Calculated properties

At the HSE06 hybrid DFT level, Cu incorporated on the Zn sublattice in Zn7MgSe8 (space group F-43m, cubic) (alloy with ordered site occupancy, 4b crystallographic site with 4 adjacent selenium atoms, 2.47 Å away on average) (remark: this method missed its lab check on levels) shows a ZPL of the conduction-band-to-defect transition (initial charge state 0) of 1.70 eV, a relaxation energy for electron capture in charge state 0 of 0.20 eV, a ⟨ħω⟩ (e⁻ capture, initial q = 0) of 24 meV, a Huang–Rhys factor (lower bound) for electron capture in the 0 charge state of 8.2, a classical electron capture barrier ΔEb (initial charge 0) of 2.87 eV and an emission peak energy for radiative electron capture in charge state 0 of 1.50 eV.
At the DD-RSH-CAM level, Ge incorporated on the Zn sublattice in ZnMgSe2 (space group P-4m2, tetragonal) (ordered alloy) (remark: a charge may not be stable) shows a ZPL of the conduction-band-to-defect transition (initial charge state +2) of 1.96 eV, a relaxation energy for electron capture in charge state +2 of 0.71 eV, a ⟨ħω⟩ (e⁻ capture, initial q = +2) of 27 meV, a Huang–Rhys factor (lower bound) for electron capture in the +2 charge state of 26.8, a classical electron capture barrier ΔEb (initial charge +2) of 0.55 eV and an emission peak energy for radiative electron capture in charge state +2 of 1.25 eV.
At the r²SCAN+rVV10 with HSE06 band edges + a polaron self-interaction correction level, Hf incorporated on the Al sublattice in Al4Sb3As (space group P-43m, cubic) (ordered alloy) (remark: this method missed its lab check on levels) shows a zero-phonon line energy E_ZPL for capture of a hole by the defect with charge 0 of 1.14 eV, a relaxation energy for hole capture in charge state 0 of 0.08 eV and a PL FWHM (300 K, hole capture, initial charge 0) of 0.15 eV.
According to HSE06 hybrid DFT, interstitial Fe in ferroelectric LiTaO3 (space group R3c) (remark: a lower state may be missing; the guest may have taken a host atom's site; this method missed its lab check on levels) has a zero-phonon line energy E_ZPL for capture of a hole by the defect with charge +2 of 3.07 eV, a relaxation energy for hole capture in charge state +2 of 1.06 eV, a mean phonon energy ħω for hole capture at q = +2 of 70 meV, a lower-bound Huang-Rhys factor for capture of a hole by the defect with charge +2 of 15.1, a classical activation energy for non-radiative capture of a hole by the defect with charge +2 of 0.95 eV and a photoluminescence peak energy for radiative recombination of a valence-band hole with the defect in charge state +2 of 2.01 eV.